Q: What does hybrid DFT (HSE06) give for AgCuAl2S4 (I-4)?
A: The magnetic moment is 0.00 μ_B/atom.